At the r²SCAN level, the (100) surface of BaCuGe3 (I4mm) (6.8 Å film) (remark: doubtful) shows a N(E) within ~0.2 eV of EF of 0.471 states/eV per atom.

According to HSE12+SOC, a 2D slab of S3 Se1 Ta1 W1 (Pm, #6) (3 monolayers) has a N(E) within ~0.2 eV of EF of 0.232 states/eV per atom.

At the HISS+SOC level, Pt-site Ti in platinum boride Pt2B (P63/mmc, #194) (1 of 16 replaced) shows a N(E) within ~0.4 eV of EF of 0.301 states/eV per atom.

At the r²SCAN level, the magnesium copper oxide MgCu3O4 (Cmmm, #65) shows a N(E) within ~0.4 eV of EF of 0.289 states/eV per atom, a spin polarisation near the Fermi level of -38.34 % and a maximum atom-resolved spin moment of 0.681 Bohr magnetons.

According to r²SCAN, a neutral Al vacancy (site 2 of 5) in GaAl5P2As4 (P3m1) (48-atom cell, from the pure elements) (remark: doubtful) has a formation energy E_f of 4.3 eV.

According to SCAN, orthorhombic BeSiN2 (remark: doubtful: it includes the strain energy of another functional's geometry) has a heat of formation of -1.5 eV atom⁻¹.

At the SevenNet-l3i5 (machine-learned potential) level, a neutral missing As atom in Al3 As1 P2 (P3m1, #156) (24-atom supercell, elemental reference states) shows a formation energy E_f of 3.7 eV.

According to GGA-PBEsol, the (11-20) surface of Co3Ni intermetallic (R-3m, #166) (4.9-Å-thick slab) has a work function of 4.5 eV.

At the M06-SX level, yuanjiangite (AuSn) shows a N(E) within ~0.4 eV of EF of 0.286 states/eV per atom.

According to GGA-PBEsol, a (10-10) slab of Y2Pt4InAl intermetallic (roughly 8 angstroms thick) has a unit-cell parameter a of 4.418 Å, a length of lattice vector b of 9.006 Å, a mean nearest-neighbor separation of 2.645 Å and a z_max − z_min of the atomic positions of 6.217 Å.

At the LDA level, Se-site As (site 2 of 2) in calcium magnesium selenide Ca2MgSe3 (Immm, #71) (1 of 15 replaced) (remark: doubtful: it includes the strain energy of another functional's geometry) shows a substitution energy E_sub of 2.9 eV.

According to optB86b-vdW, the monoclinic InNbO4 (001) surface (5.1-Å-thick slab) has an E_vac − E_CBM of 4.4 eV.